[DFT-PBE] CoPdNi (space group P3m1): unit-cell parameter a = 2.631 angstrom, unit-cell parameter c = 6.305 angstrom, theoretical density = 9.841 g/cm3, nearest-neighbor distance averaged over all atoms = 2.509 angstrom
[DFT-r2SCAN] orthorhombic Hf2ZrO6 (space group Immm), 6 GPa: unit-cell parameter a = 3.548 angstrom, cell length b = 5.018 angstrom, unit-cell parameter c = 10.64 angstrom, theoretical density = 9.539 g/cm3, nearest-neighbor distance averaged over all atoms = 2.166 angstrom, shortest center-to-vertex distance in the O coordination polyhedron = 2.163 angstrom
[DFT-PBEsol] monoclinic Ti3TaNi2Al6 (space group P2/m): unit-cell parameter a = 7.220 angstrom, cell length b = 2.896 angstrom, unit-cell parameter c = 8.955 angstrom, theoretical density = 5.727 g/cm3, nearest-neighbor distance averaged over all atoms = 2.556 angstrom, conventional-cell β = 110.8 deg
[PBE+D3(BJ)] HfTe2 (space group P-3m1), +1% biaxial strain in the (0001) plane: unit-cell parameter a = 3.927 angstrom, unit-cell parameter c = 6.539 angstrom, theoretical density = 8.245 g/cm3, nearest-neighbor distance averaged over all atoms = 2.879 angstrom, shortest center-to-vertex distance in the Te coordination polyhedron = 2.879 angstrom, distance from tellurium to the furthest atom in its first coordination sphere = 2.879 angstrom [experiment: unstrained HfTe2 (octahedral coordination, P-3m1): a = 3.949, c = 6.651 Å]